Compound	System	Method	Post-reaction HOMO level of the slab relative to E_vac (any gaseous by-product removed) [eV]	Lowest unoccupied orbital energy of the slab on the vacuum scale after the step, once any gaseous product has left [eV]	Reaction-induced change in the cell's outward surface dipole, with any gaseous byproduct removed, relative to the surface before the step [e Å]
(101)-oriented alpha-cristobalite SiO2 with a silanol number of 4.9 OH/nm2 (all single silanols)	reaction O-La(iPrCp)2* + H2O + H2O → O-La(iPrCp)(OH)* + iPrCpH + H2O (co-reactant's ligand exchange; following O-H* + La(iPrCp)3 → O-La(iPrCp)2* + iPrCpH; the grafted La is bonded to two O and two OH of the surface), 1.63 nm² cell	r²SCAN+rVV10	-5.42	-1.44	0.10